DFT results

NaCl-type yttrium monosulfide, (110)-oriented surface, top layer YS, then YS by DFT-r2SCAN => mean in-plane tensile surface stress 1.2 N/m
monoclinic HfO2 (P21/c), interstitial Ag by r²SCAN with HSE06 band edges (remark: further charges may be stable) => (2+/3+) triple donor level above the valence band 1.19 eV, (2+/3+) triple donor level below the conduction band 4.50 eV, (1+/2+) double donor level above the valence band 1.59 eV, (1+/2+) double donor level below the conduction band 4.10 eV, (1−/1+) transition level above the valence band 4.63 eV, (1−/1+) transition level below the conduction band 1.05 eV
Li3Ta12O31 (Pm), (100) surface, ending in O over 2 Ta by DFT-r2SCAN => work function φ 6.49 eV
Cu2MnGaS4 (I-42m), (110) surface, ending in Cu2S2 over MnGaS2 by DFT-r2SCAN => work function φ 5.84 eV